Computed values

NbZr3C2N2 (space group P-6m2), (11-20) face, 7.9 Å thick film; HISS; work function 3.70 eV
NdH2O2Cl (space group P21/m); HSE; calculated VBM–CBM gap 5.36 eV
rock salt ScSe (space group Fm-3m), palladium at the scandium position, substitution level 1/16; AM05; average DOS within approximately ±0.4 eV of the Fermi level 0.595 states/eV per atom
Zn2Y2Ca (space group P4/mbm); PET-OMAD-S (machine-learned potential); stiffness matrix element C44 24.37 GPa; Poisson's ratio (Hill) 0.349; longitudinal wave speed cL in a polycrystal 3.785 km/s; transverse sound velocity vt of the polycrystalline aggregate 1.821 km/s; θD from the mean sound velocity 208.9 K
Ag5Au (space group P4/mmm), (110) face, 8.1 Å thick film; r²SCAN (remark: doubtful); average DOS within approximately ±0.2 eV of the Fermi level 0.307 states/eV per atom
Cs2UBr6 (space group Fm-3m); r²SCAN; average volume per atom 39.0 Å^3/atom
K2TeBr4I2 (space group C2/m); r²SCAN; electron band mass 0.61 m_e
HgK2Cs2Sb2 (space group R-3m), (11-20) face, 12.2 Å thick film; r²SCAN; E_surf 0.21 J/m²